Calculated properties

| crystal | space group | system | functional | remark | result |
|---|---|---|---|---|---|
| AlInO3 | R3m | 6 GPa | DFT-PBEsol | without LO-TO splitting | highest zone-center phonon 676 cm⁻¹ |
| CuPd2V | P4/mmm | - | DFT-PBEsol | - | elastic Debye temperature 391.8 K |
| AgKO2 | C2/c | - | DD-r²SCANH | - | computed band gap 3.98 eV |
| PdPtSe4 | P21/c | - | r²SCAN+rVV10 | - | lattice constant a 5.734 Å; lattice constant b 5.875 Å; lattice constant c 8.000 Å; density 7.609 g/cm³; mean distance to the nearest neighbour 2.414 Å; β of the conventional cell 90.77 ° |
| tellurium(VI) oxide (TeO3) | R-3c | -1.6% uniaxial deformation along [0001] | PET-OMat-S (machine-learned potential) | - | energy relative to the unstrained cell 1.842 meV/atom; uniaxial stress, positive in tension -2.977 GPa |
| GaMn2Si | Cmmm | - | DFT-HSE06 | doubtful | volume 15.5 Å³ per atom |
| B19 TiPt | Pmma | - | SG4 | - | density of states within about 0.2 eV of the Fermi level 0.980 states/eV per atom; mean Fermi velocity 3.351 10⁵ m/s |
| CrB3 | R-3m | - | PET-OMAD-S (machine-learned potential) | without LO-TO splitting | highest zone-center phonon 974 cm⁻¹ |
| As4GeHg2Si | I-4 | +1% uniaxial deformation along [001] | DFT-r2SCAN | - | computed band gap 0.00 eV |
| Be3S5SeZn3 | P3m1 | +2% (0001) biaxial strain | HSE06+BSE | - | refractive index at 589 nm with excitons 2.509 |
| MgSc2Se | R-3m | - | vdW-DF | - | volume 24.1 Å³ per atom |
| GaIn3S3Se3 | R3 | -2% (0001) biaxial strain | DFT-HSE06 | - | computed smallest direct gap 0.413 eV; energy relative to the unstrained cell 9.150 meV/atom; mean in-plane stress, positive in tension -3.278 GPa |